Simulation summary

formula	symmetry	method	result	lab value
Ba₂Mn₃CoAs₄	C2/m, no. 12	r2SCAN meta-GGA	density 5.83 g/cm³; cohesive energy 3.86 eV/atom; states at Fermi level 0.12 per eV per atom	-
Gd₂Ir₅SnB₂	P4/mbm, no. 127	r2SCAN meta-GGA	density 15.45 g/cm³; energy above competing phases 42 meV/atom; cohesive energy 6.63 eV/atom; states at Fermi level 0.21 per eV per atom	-
GeN₂H₂	Fdd2, no. 43	r2SCAN meta-GGA	density 3.38 g/cm³; energy above competing phases 4 meV/atom; cohesive energy 3.88 eV/atom	-
tricobalt tetraoxide (Co₃O₄)	Cmmm, no. 65	r2SCAN meta-GGA	density 6.12 g/cm³; energy above competing phases 53 meV/atom; cohesive energy 4.96 eV/atom	Co3O4 (Fd-3m): cohesive energy 3162 kJ/mol, or 4.682 eV per atom (standard enthalpy of atomisation at 298 K); Co3O4 (cubic, Fd-3m): density 6.07 g/cm³ (298 K)
tripotassium arsenide (K₃As)	P6₃/mmc, no. 194	r2SCAN meta-GGA	density 2.15 g/cm³; cohesive energy 1.82 eV/atom	density 2.14 g/cm³ (hexagonal, calculated density)
CoPtI₆	R3̄, no. 148	r2SCAN+U+rVV10	density 6.63 g/cm³; energy above competing phases 99 meV/atom	-
Cs₈Co₂S₅Cl₃	Cm, no. 8	r2SCAN+rVV10	density 3.77 g/cm³; energy above competing phases 82 meV/atom; cohesive energy 3.40 eV/atom	-
MnIr	I4₁/amd, no. 141	r2SCAN meta-GGA	density 15.08 g/cm³; energy above competing phases 30 meV/atom; cohesive energy 5.62 eV/atom; states at Fermi level 0.55 per eV per atom	-
FeCo₂B₃	Pnma, no. 62	r2SCAN meta-GGA	density 7.39 g/cm³; energy above competing phases 43 meV/atom; cohesive energy 5.69 eV/atom; states at Fermi level 0.33 per eV per atom	-
HfB	C2/m	DFT (PBE)	density 11.99 g/cm³; energy above competing phases 30 meV/atom; cohesive energy 7.06 eV/atom; states at Fermi level 0.51 per eV per atom	HfB (cubic, Fm-3m): density 12.8 g/cm³
Sr₂MgTeO₆	P2₁/c, no. 14	DFT (PBE)	density 5.44 g/cm³; energy above competing phases -39 meV/atom; cohesive energy 4.86 eV/atom	-
ScMg5Pt6Sn3	P3m1	DFT (PBE)	density 9.60 g/cm³; energy above competing phases -17 meV/atom; cohesive energy 4.41 eV/atom; states at Fermi level 0.40 per eV per atom	-
(NH₄)₂B₄O₇·2H₂O	Fdd2, no. 43	r2SCAN+rVV10	density 1.66 g/cm³; energy above competing phases 5 meV/atom; cohesive energy 4.74 eV/atom	-
Cu₂IBr	I4̄2d, no. 122	r2SCAN+rVV10	density 5.68 g/cm³; cohesive energy 3.03 eV/atom	-
BeB₆As₃	R3̄, no. 148	r2SCAN meta-GGA	density 4.05 g/cm³; energy above competing phases 176 meV/atom; cohesive energy 5.00 eV/atom	-
BaCeAc₃O₇	R3m, no. 160	r2SCAN meta-GGA	density 8.08 g/cm³; energy above competing phases 29 meV/atom; cohesive energy 6.49 eV/atom	-